Formula, Case, Functional, Hirshfeld charge on the less positive Si at the reaction site in the product [e], Hirshfeld charge on the more positive Si at the reaction site in the product [e]
gas-phase reaction Si(CH3)3(N(CH3)2) + cyclo[OSiH2OSiH2] → Si(CH3)3(OSiH2OSiH2N(CH3)2), second reactant: a molecular model of a siloxane ring of two Si; surface modeled: silica, ωB97X-D3(BJ), 0.43, 0.45